Crystal & Space group & Theory & Result \\
\hline
InAu6Hf & No. 12 & r2SCAN & CIE L* 84; a* (CIELAB colour) 1; color parameter b* 5; C* 5 \\
Ir4CaGe6 & No. 121 & r2SCAN & wavelength of the reflectance dip 410 nm; reflectance at the dip 45 % \\
EuRb2Cl4 & No. 139 & r²SCAN+rVV10 shifted to the HSE06 gap & long-wavelength refractive index 1.58; clamped-ion dielectric permittivity ε(∞) 2.49; index of refraction at 589 nm 1.61; Δn (long-wavelength limit) 0.019; Δn at 589 nm 0.034; absorption threshold for vertical transitions at α = 1 μm⁻¹ 2.93 eV \\
WMn2Sr3O9 & No. 164 & r²SCAN+U & V/N 12.3 A^3/atom \\